| compound | system | method | remark | electronic contribution to the reaction energy [eV] | Gibbs free energy change at 200 °C for gaseous reactants and products each at 1 bar [eV] | Gibbs free energy change at 300 °C for gaseous reactants and products each at 1 bar [eV] | Gibbs free energy change at 400 °C for gaseous reactants and products each at 1 bar [eV] |
|---|---|---|---|---|---|---|---|
| reaction Rh(hfac)(CO)2(g) + 2 CH3OH(g) → Rh(s) + 3/2 C2H2(g) + 6 CO(g) + 6 HF(g) | hfac: hexafluoroacetylacetonate | r²SCAN+rVV10//rev-vdW-DF2 | this method missed its lab check, putting depositions too far uphill | 7.82 | -0.58 | -2.15 | -3.73 |
| reaction RuOF4(g) + 4/3 BH3(g) → Ru(s) + 4/3 BF3(g) + H2(g) + H2O(g) | - | r²SCAN+rVV10//rev-vdW-DF2 | this method missed its lab check, putting depositions too far uphill | -10.60 | -11.00 | -11.10 | -11.20 |
| the reaction MoO2I2(g) + 3 BH3(g) → Mo(s) + BHI2(g) + 2 BH2OH(g) + H2(g) | - | optB88-vdW//rev-vdW-DF2 | this method missed its lab check, putting depositions too far uphill | -3.25 | -2.97 | -2.96 | -2.94 |
| reaction 1/2 [CoCl2]2(g) → Co(s) + Cl2(g) | - | r²SCAN+rVV10//rev-vdW-DF2 | this method missed its lab check, putting depositions too far uphill | 1.73 | 1.59 | 1.56 | 1.54 |
| the reaction Ir(acac)(CO)2(g) + 19/4 O2(g) → Ir(s) + 3 CO2(g) + 4 CO(g) + 7/2 H2O(g) | acac: acetylacetonate | rev-vdW-DF2 | this method missed its lab check, putting depositions too far uphill | -15.82 | -19.28 | -19.96 | -20.63 |